G0W0 from r²SCAN, before the exciton predicts that Hf3O8Ti (No. 121) has a one-shot GW bandgap before subtracting the exciton binding energy of 5.65 eV.
PBEsol, with faces that a learned potential relaxed and DFT didn't predicts that GeO6TiZr (No. 150) has a formation energy of a 5 nm nanoparticle from MLIP-relaxed slabs (no DFT relaxation) of -2.639 eV atom⁻¹.
r²SCAN+rVV10 predicts that Pd19Ga2Te30Br6 (P-1) has a calculated density of 7.31 g/cc, a ΔE vs. competing phases of 39 meV per atom, a cohesive energy of 3.46 eV atom⁻¹ and a DOS(E_F) of 0.43 per eV per atom.
DFT (r2SCAN) predicts that a half-Heusler InLiSn(111) slab has an E_surf of 0.6 J m-2.